Formula  Symmetry  System  Functional  Remark  ¹⁷⁷Hf Fermi contact hyperfine interaction [MHz]  ¹⁷⁷Hf anisotropic hyperfine parameter b (A∥ = a + 2b) [MHz]
HfO2  Pca2_1, orthorhombic  W_Hf defect, charge 0, spin 1, about C1 symmetry, nucleus: Hf with 7 O at 2.04 to 2.24 Å, 3.43 Å from the atom with the most spin  HSE06  hardly checked against measurements for such a metal; the electron may be partly the host's own; the isotropic part lacks core polarization  10.6  0.28